{"formula": "an O vacancy near the interface of amorphous Al2O3 on β-Ga2O3(-201)", "case": "5.4 Å into the amorphous Al2O3 from interface 2, at a site bonded to 3 Al", "xc": "TASK", "remark": "one site in one model; a metastable level in HSE06; not converged with the cell's size; the same calculation in HSE06 missed its lab check", "(+1/0) trap energy level above the β-Ga2O3 valence band (ET − EV) [eV]": 2.91}